First-principles data

Calculations on a single Pt adatom on one layer of pseudomorphic Pt on Ir(111) with transition-state theory on PBEsol with r2SCAN+rVV10's prefactor (remark: not checked against measurements; the added element's arrangement is assumed) yield a Γ_hop per path in the easiest direction at 25 °C of 7.2e+07 s⁻¹, a Γ_hop per path in the easiest direction at 100 °C of 5.4e+08 s⁻¹, a Γ_hop per path in the easiest direction at 250 °C of 5.5e+09 s⁻¹ and a Γ_hop per path in the easiest direction at 400 °C of 2e+10 s⁻¹. Calculations on a single N adatom on uncoated GaN(10-10) with transition-state theory on r2SCAN+rVV10 (remark: this method missed its lab check on barriers; the adatom is metastable, as it's lower once it enters or rearranges the surface) yield a Γ_hop per path in the easiest direction at 25 °C of 5.2e-14 s⁻¹, a Γ_hop per path in the easiest direction at 100 °C of 1.2e-08 s⁻¹, a Γ_hop per path in the easiest direction at 250 °C of 0.016 s⁻¹ and a Γ_hop per path in the easiest direction at 400 °C of 40 s⁻¹. With transition-state theory on RPBE with r2SCAN+rVV10's prefactor, we obtain for a single Mo adatom on W(110) with Pt in a quarter of its top layer (remark: not checked against measurements; the added element's arrangement is assumed) a Γ_hop per path in the easiest direction at 25 °C of 3.5e-08 s⁻¹, a Γ_hop per path in the easiest direction at 100 °C of 0.00036 s⁻¹, a Γ_hop per path in the easiest direction at 250 °C of 13 s⁻¹ and a Γ_hop per path in the easiest direction at 400 °C of 4400 s⁻¹. Calculations on an isolated Ir adatom on Cu(110) under 1.5% biaxial tensile strain with transition-state theory on r2SCAN+rVV10 (remark: not checked against measurements; the adatom is metastable, as it's lower once it enters or rearranges the surface) yield a Γ_hop per path in the easiest direction at 25 °C of 1800 s⁻¹, a Γ_hop per path in the easiest direction at 100 °C of 120000 s⁻¹, a Γ_hop per path in the easiest direction at 250 °C of 1.4e+07 s⁻¹ and a Γ_hop per path in the easiest direction at 400 °C of 2e+08 s⁻¹. With transition-state theory on RPBE, we obtain for an individual Cu adatom on the TiN(111) slab whose next-layer N sites are saturated with adsorbed NH (remark: the same calculation in r2SCAN+rVV10 missed its lab check on barriers; an idealized termination; the prefactor is assumed, and may be tenfold off) a Γ_hop per path in the easiest direction at 25 °C of 4600 s⁻¹, a Γ_hop per path in the easiest direction at 100 °C of 400000 s⁻¹, a Γ_hop per path in the easiest direction at 250 °C of 6.8e+07 s⁻¹ and a Γ_hop per path in the easiest direction at 400 °C of 1.3e+09 s⁻¹. With transition-state theory on PBEsol with r2SCAN+rVV10's prefactor, we obtain for a single F adatom on Ru(0001) (remark: the same calculation in r2SCAN+rVV10 missed its lab check on barriers; only a scale, as the barrier is under 3 kT) a Γ_hop per path in the easiest direction at 250 °C of 3.9e+11 s⁻¹ and a Γ_hop per path in the easiest direction at 400 °C of 6.2e+11 s⁻¹. With transition-state theory on RPBE, we obtain for an isolated Mo adatom on a monolayer of Ru grown pseudomorphically on Mo(110) (remark: not checked against measurements; the added element's arrangement is assumed; the prefactor is assumed, and may be tenfold off) a Γ_hop per path in the easiest direction at 25 °C of 190 s⁻¹, a Γ_hop per path in the easiest direction at 100 °C of 31000 s⁻¹, a Γ_hop per path in the easiest direction at 250 °C of 1.1e+07 s⁻¹ and a Γ_hop per path in the easiest direction at 400 °C of 3.1e+08 s⁻¹. Calculations on a Pt adatom on Ni(111) with transition-state theory on r2SCAN+rVV10 with RPBE's prefactor (remark: this method missed its lab check on barriers) yield a Γ_hop per path in the easiest direction at 25 °C of 1.7e+10 s⁻¹ and a Γ_hop per path in the easiest direction at 100 °C of 4.2e+10 s⁻¹.